amorphous indium gallium zinc oxide with an atomic ratio of In:Ga:Zn = 1:4:1, Zn atom (bonded to 4 O; to 5 O without the defect; 3.26 Å from the defect) at interstitial H (charge +1; as a hydroxyl; nearest metals Ga at 2.3 Å, Ga at 2.4 Å, Zn at 2.5 Å, Zn at 2.6 Å and Ga at 3.1 Å); r²SCAN (remark: such values missed their lab check; a learned potential made the glass); quadrupole coupling C_Q of ⁶⁷Zn: 24.7 MHz; field-gradient asymmetry η: 0.70
amorphous gallium zinc oxide with an atomic Ga:Zn ratio of 1:5, Zn atom (bonded to 3 O and 1 H; to 4 O without the defect; 1.71 Å from the defect) (the lower in coupling of 2 such) at an O vacancy holding two H (charge 0; as two H on metals; the missing O was bonded to 1 Ga and 3 Zn; nearest metals Ga at 1.8 Å, Zn at 2.0 Å, Zn at 2.7 Å, Zn at 2.8 Å and Zn at 3.1 Å); LAK on r²SCAN geometries (remark: such values missed their lab check; a learned potential made the glass); quadrupole coupling C_Q of ⁶⁷Zn: -13.8 MHz
amorphous In-Ga-Zn oxide (In:Ga:Zn = 1:1:2), Zn atom (bonded to 5 O; 2.81 Å from the defect) at interstitial H (charge +1; as a hydroxyl; nearest metals Zn at 2.4 Å, Zn at 2.6 Å, Zn at 2.8 Å, Ga at 2.9 Å and In at 3.0 Å); HSE06 on r²SCAN geometries (remark: such values missed their lab check; a learned potential made the glass; includes a lasting rearrangement of the glass); quadrupole coupling C_Q of ⁶⁷Zn: 27.7 MHz
amorphous In-Zn oxide (In:Zn = 5:1), Zn atom (bonded to 5 O at 2.01 to 2.27 Å), defect-free, quenched sample 3; LAK on r²SCAN geometries (remark: such values missed their lab check; a learned potential made the glass); quadrupole coupling C_Q of ⁶⁷Zn: 13.0 MHz
amorphous indium gallium zinc oxide with an atomic ratio of In:Ga:Zn = 3:2:1, Zn atom (bonded to 4 O and 1 H; to 5 O without the defect; 1.76 Å from the defect) at an O vacancy with one H 2.9 Å away (charge -1; as H on metal; the missing O was bonded to 1 In, 1 Ga and 2 Zn; the metals nearest to the vacant site are Ga at 1.7 Å, In at 1.9 Å, Zn at 2.2 Å, Zn at 2.3 Å and In at 3.6 Å); LAK on r²SCAN geometries (remark: such values missed their lab check; a learned potential made the glass; it may ionize in a larger cell; metals trap two of the electrons, and in HSE06 such forms are almost never as stable as charge +1); quadrupole coupling C_Q of ⁶⁷Zn: 12.8 MHz
amorphous Ga-Zn oxide (Ga:Zn = 1:1), Zn atom (bonded to 4 O at 1.91 to 2.04 Å), defect-free, quenched sample 7; LAK on r²SCAN geometries (remark: such values missed their lab check; a learned potential made the glass); quadrupole coupling C_Q of ⁶⁷Zn: 20.8 MHz
amorphous indium gallium zinc oxide with an atomic ratio of In:Ga:Zn = 1:3:6, Zn atom (bonded to 4 O; 2.47 Å from the defect) at interstitial H (charge +1; as a hydroxyl; nearest metals Zn at 2.5 Å, Zn at 2.5 Å, Zn at 2.6 Å, Ga at 3.1 Å and In at 3.6 Å); LAK on r²SCAN geometries (remark: such values missed their lab check; a learned potential made the glass; includes a lasting rearrangement of the glass; the sign means little, as η is near 1); quadrupole coupling C_Q of ⁶⁷Zn: -25.5 MHz
amorphous In-Ga-Zn oxide (In:Ga:Zn = 2:1:3), Zn atom (bonded to 4 O; 3.81 Å from the defect) at two interstitial H from a split H2 (charge 0; as one H on metal and a hydroxyl; the metals nearest to either H are Zn at 1.7 Å, Zn at 1.8 Å, Zn at 2.2 Å, In at 2.6 Å and In at 2.8 Å); HSE06 on r²SCAN geometries (remark: such values missed their lab check; a learned potential made the glass); quadrupole coupling C_Q of ⁶⁷Zn: 23.6 MHz
low-density amorphous structure of InGaZnO$_4$ at 5.53 grams per cubic centimetre, Zn atom (bonded to 4 O; 3.99 Å from the defect) at two interstitial H from a split H2 (charge 0; as one H on metal and a hydroxyl; the metals nearest to either H are Zn at 1.6 Å, Ga at 2.4 Å, Zn at 2.5 Å, Ga at 2.6 Å and Zn at 2.7 Å); HSE06 on r²SCAN geometries (remark: such values missed their lab check; a learned potential made the glass); quadrupole coupling C_Q of ⁶⁷Zn: -21.7 MHz
amorphous gallium zinc oxide with an atomic Ga:Zn ratio of 2:1, Zn atom (bonded to 4 O; 3.37 Å from the defect) at an O vacancy holding one H (charge -1; as H on metal; the missing O was bonded to 2 Ga and 1 Zn; nearest metals Ga at 1.6 Å, Zn at 1.8 Å, Ga at 3.1 Å, Zn at 3.4 Å and Ga at 3.5 Å); r²SCAN (remark: such values missed their lab check; a learned potential made the glass; metals trap two of the electrons); quadrupole coupling C_Q of ⁶⁷Zn: 30.0 MHz; field-gradient asymmetry η: 0.18
amorphous gallium zinc oxide with an atomic Ga:Zn ratio of 1:2, Zn atom (bonded to 3 O and 1 H; to 4 O without the defect; 1.89 Å from the defect) at an O vacancy holding one H (charge -1; as H on metal; the missing O was bonded to 2 Ga and 1 Zn; nearest metals Zn at 1.8 Å, Ga at 1.9 Å, Ga at 2.1 Å, Zn at 2.7 Å and Ga at 3.4 Å); LAK on r²SCAN geometries (remark: such values missed their lab check; a learned potential made the glass; metals trap two of the electrons, and in HSE06 such forms are almost never as stable as charge +1); quadrupole coupling C_Q of ⁶⁷Zn: 39.8 MHz
amorphous In-Zn oxide (In:Zn = 1:5), Zn atom (neighbours O at 1.93, 1.94, 1.96 and 2.08 Å; nearest metal Zn at 2.67 Å; 3.89 Å from the defect) at interstitial H (charge +1; as a hydroxyl; nearest metals Zn at 2.4 Å, Zn at 2.5 Å, Zn at 2.5 Å, Zn at 2.6 Å and Zn at 2.6 Å); HSE06 on r²SCAN geometries (remark: such values missed their lab check; a learned potential made the glass; includes a lasting rearrangement of the glass); quadrupole coupling C_Q of ⁶⁷Zn: 15.6 MHz; field-gradient asymmetry η: 0.33